Simulation summary

At the DFT (LDA) level, spinel ZnGa2O4 (space group Fd-3m) (remark: the highest of several) shows a LO phonon frequency at Γ of 663 cm-1.
At the r²SCAN+D3 level, scheelite-type calcium molybdate (space group I41/a) (remark: the highest of several in any direction) shows a LO phonon frequency at Γ of 921 cm-1.
According to HSEsol, pyrochlore lanthanum hafnate (space group Fd-3m) (remark: the highest of several) has a LO phonon frequency at Γ of 667 cm-1.
At the hybrid DFT (HSE06) level, rutile-type manganese(II) fluoride (remark: the highest of several in any direction) shows a LO phonon frequency at Γ of 484 cm-1.
At the r²SCAN+U level, corundum-type chromia (remark: the highest of several in any direction; with HSE06's ε∞) shows a LO phonon frequency at Γ of 748 cm-1.
At the DFT-PBE level, rutile-type zinc fluoride (remark: the highest of several in any direction) shows a LO phonon frequency at Γ of 464 cm-1.
According to revPBE+D3, chalcopyrite-type zinc tin phosphide (remark: the highest of several in any direction) has a LO phonon frequency at Γ of 366 cm-1.
In experiments on Ga2S3 (γ, F-43m), the zone-centre LO phonon is 10.8 THz (298 K, infrared reflectivity). At the B3LYP level, monoclinic Ga2S3 (space group Cc) (remark: the highest of several in any direction) shows a LO phonon frequency at Γ of 421 cm-1.
At the revPBE+D3 level, Cs2AgBiBr6 (space group Fm-3m) (remark: the highest of several) shows a LO phonon frequency at Γ of 173 cm-1.
At the r²SCAN+rVV10 level, perovskite yttrium orthoferrite (remark: the highest of several in any direction; with HSE06's ε∞) shows a LO phonon frequency at Γ of 696 cm-1.
At the DFT-PBEsol level, Bi2MnTe4 (space group R-3m) (remark: the highest of several in any direction) shows a LO phonon frequency at Γ of 149 cm-1.
According to HSEsol, NdGaO3 (space group Pnma) (remark: the highest of several in any direction) has a LO phonon frequency at Γ of 671 cm-1.
According to r²SCAN+D4, rock-salt NbC (space group Fm-3m) (remark: the same as its TO mode, since it is a metal in this method) has a LO phonon frequency at Γ of 516 cm-1.
At the revPBE+D3 level, α-molybdenum trioxide (remark: D3 may have made this false; the highest of several in any direction) shows a LO phonon frequency at Γ of 1033 cm-1.
At the revPBE+D3 level, Aurivillius-phase strontium bismuth niobate (space group Cmc21) (remark: the highest of several in any direction) shows a LO phonon frequency at Γ of 864 cm-1.
At the r²SCAN+D3 level, β-potassium chromate (remark: the highest of several in any direction) shows a LO phonon frequency at Γ of 994 cm-1.
When EuSe (Fm-3m) is measured, the zone-centre LO phonon is 189 cm⁻¹ (cubic, 2 K, IR measurement). At the PBE+D3 level, rocksalt europium selenide (remark: the same as its TO mode, since it is a metal in this method) shows a LO phonon frequency at Γ of 148 cm-1.
According to r²SCAN+rVV10, Ag2WO4 (space group Pnn2) (remark: the highest of several in any direction) has a LO phonon frequency at Γ of 895 cm-1.
At the r²SCAN0 level, PbFCl-type bismuth oxybromide (remark: the highest of several in any direction) shows a LO phonon frequency at Γ of 555 cm-1.
At the DFT (r2SCAN) level, wulfenite (lead molybdate) (space group I41/a) (remark: the highest of several in any direction) shows a LO phonon frequency at Γ of 893 cm-1.
According to HSEsol, gadolinium orthoferrite perovskite (remark: the highest of several in any direction) has a LO phonon frequency at Γ of 661 cm-1.
According to HSE06+D3, lithium trivanadate (LiV3O8) (space group P21/m) (remark: the highest of several in any direction) has a LO phonon frequency at Γ of 1126 cm-1.
According to B3LYP, MnWO4 (space group P2/c) (remark: the highest of several in any direction) has a LO phonon frequency at Γ of 886 cm-1.
According to r²SCAN+rVV10, magnesium aluminate spinel (remark: the highest of several) has a LO phonon frequency at Γ of 860 cm-1.
According to HSEsol, potassium thioantimonate (K3SbS4) (space group Cmc21) (remark: the highest of several in any direction) has a LO phonon frequency at Γ of 404 cm-1.
At the hybrid DFT (HSE06) level, rocksalt lanthanum monosulfide (space group Fm-3m) (remark: the same as its TO mode, since it is a metal in this method) shows a LO phonon frequency at Γ of 264 cm-1.
According to DFT-PBE, schafarzikite (FeO4Sb2) (remark: the highest of several in any direction) has a LO phonon frequency at Γ of 657 cm-1.
At the HSEsol level, scheelite-type barium molybdate (remark: the highest of several in any direction) shows a LO phonon frequency at Γ of 949 cm-1.
According to DFT (LDA), tetragonal Na3PS4 (space group P-421c) (remark: the highest of several in any direction) has a LO phonon frequency at Γ of 556 cm-1.
According to PBEsol+U, on the crystal relaxed again in that, ilmenite NiTiO3 (space group R-3) (remark: the highest of several in any direction) has a LO phonon frequency at Γ of 760 cm-1.
At the r²SCANh level, delafossite CuGaO2 (space group R-3m) (remark: the highest of several in any direction) shows a LO phonon frequency at Γ of 772 cm-1.
At the RPBE level, ZnCr2O4 (space group Fd-3m) (remark: the highest of several) shows a LO phonon frequency at Γ of 627 cm-1.